Calculations on a Zn atom (bonded to 4 O; 3.82 Å from the defect) at an O vacancy (charge +2; the missing O was bonded to 2 In and 1 Ga; nearest metals Ga at 1.9 Å, In at 2.4 Å, In at 2.6 Å, Ga at 3.5 Å and Ga at 3.5 Å) in amorphous InGaZnO4 quenched at 270 K/ps with r²SCAN (remark: not checked against measurements; a learned potential made the glass; without the cell's charged background, about 0.2 eV higher per unit of positive charge; with the core hole its sign may differ) yield a Zn 1s binding energy shift in the initial-state approximation, relative to the Zn mean in the pristine film of 0.45 eV and an initial-state Zn 1s core-level binding energy shift relative to the same atom in the defect-free structure of 0.19 eV.
Calculations on a Zn atom (bonded to 3 O and 1 H; to 4 O without the defect; 1.82 Å from the defect) at an O vacancy holding one H (charge +1; as H on metal; the missing O was bonded to 1 In, 2 Ga and 1 Zn; nearest metals Ga at 1.8 Å, Zn at 1.9 Å, In at 2.6 Å, Ga at 2.9 Å and Ga at 3.3 Å) in amorphous In-Ga-Zn oxide (In:Ga:Zn = 1:3:6) with r²SCAN (remark: not checked against measurements; a learned potential made the glass; includes a lasting rearrangement of the glass; without the cell's charged background, about 0.2 eV higher per unit of positive charge; with the core hole its sign may differ) yield a Zn 1s binding energy shift in the initial-state approximation, relative to the Zn mean in the pristine film of 0.69 eV and an initial-state Zn 1s core-level binding energy shift relative to the same atom in the defect-free structure of 0.58 eV.